Computed values

- Hf$_{3}$CoPt$_{2}$Ge$_{3}$ in Amm2, #38: SevenNet-l3i5 (machine-learned potential) Voigt–Reuss–Hill shear modulus 54.29 GPa, Young's modulus (Voigt–Reuss–Hill average) 147.4 GPa, Γ-point frequency of the computational cell's topmost phonon branch 272.2 cm-1, alloy formation enthalpy from the P-62m parent compounds HfPtGe and HfCoGe -25.07 meV atom⁻¹, isotropic Poisson ratio (VRH) 0.358, longitudinal acoustic velocity (polycrystalline average) 4.264 km s⁻¹
- CaYSeS in R3m: MACE-MPA-0 (machine-learned potential) Voigt–Reuss–Hill shear modulus 42.87 GPa, Young's modulus (Voigt–Reuss–Hill average) 105.7 GPa, elastic constant C$_{11}$ 121.2 GPa, elastic constant C$_{12}$ 31.80 GPa, elastic constant C$_{13}$ 46.38 GPa, elastic constant C$_{33}$ 101.6 GPa
- MnFe$_{7}$Pt$_{3}$Ni$_{3}$ in P4mm, #99: SevenNet-0 (machine-learned potential) (remark: doubtful: the cell is unstable against strain in DFT) Voigt–Reuss–Hill shear modulus 64.25 GPa, Young's modulus (Voigt–Reuss–Hill average) 172.8 GPa, elastic constant C$_{11}$ 280.3 GPa, elastic constant C$_{12}$ 117.1 GPa, elastic constant C$_{13}$ 156.6 GPa, elastic constant C$_{33}$ 248.5 GPa
- Fe2Pd3Au in P4/mmm: PET-OMat-S (machine-learned potential) Voigt–Reuss–Hill shear modulus 52.63 GPa, Young's modulus (Voigt–Reuss–Hill average) 141.3 GPa, elastic constant C$_{11}$ 236.1 GPa, elastic constant C$_{12}$ 78.89 GPa, elastic constant C$_{13}$ 129.2 GPa, elastic constant C$_{33}$ 198.9 GPa
- Fe$_{2}$Rh$_{2}$Pt$_{5}$ in Fmmm, #69: PET-OMat-S (machine-learned potential) Voigt–Reuss–Hill shear modulus 89.38 GPa, Young's modulus (Voigt–Reuss–Hill average) 196.7 GPa, isotropic Poisson ratio (VRH) 0.100, longitudinal acoustic velocity (polycrystalline average) 3.510 km s⁻¹, speed of sound (shear waves, polycrystal) 2.340 km s⁻¹, θ$_{D}$ from elastic constants 311.5 K
- PdAuCu$_{2}$In$_{4}$Sn$_{8}$ in C2/m, #12: PET-OMat-S (machine-learned potential) Voigt–Reuss–Hill shear modulus 8.65 GPa, Young's modulus (Voigt–Reuss–Hill average) 24.48 GPa, Γ-point frequency of the computational cell's topmost phonon branch 181.6 cm-1, alloy formation enthalpy from the P2/m parent compounds AuCuIn$_{2}$Sn$_{4}$ and PdCuIn$_{2}$Sn$_{4}$ -1.282 meV atom⁻¹, isotropic Poisson ratio (VRH) 0.414, longitudinal acoustic velocity (polycrystalline average) 2.806 km s⁻¹
- Cr$_{2}$GaN in R3m, #160: PET-OMat-S (machine-learned potential) Voigt–Reuss–Hill shear modulus 79.28 GPa, Young's modulus (Voigt–Reuss–Hill average) 202.4 GPa, elastic constant C$_{11}$ 228.9 GPa, elastic constant C$_{12}$ 84.35 GPa, elastic constant C$_{13}$ 117.5 GPa, elastic constant C$_{33}$ 278.5 GPa
- In$_{2}$Ga$_{6}$As$_{6}$BiP in Pm, #6: PET-OMat-S (machine-learned potential) Voigt–Reuss–Hill shear modulus 28.80 GPa, Young's modulus (Voigt–Reuss–Hill average) 72.90 GPa, Γ-point frequency of the computational cell's topmost phonon branch 312.0 cm-1, alloy formation enthalpy from the R3m parent compounds InGa$_{3}$As$_{3}$P and InGa$_{3}$As$_{3}$Bi 13.27 meV atom⁻¹, isotropic Poisson ratio (VRH) 0.266, longitudinal acoustic velocity (polycrystalline average) 4.108 km s⁻¹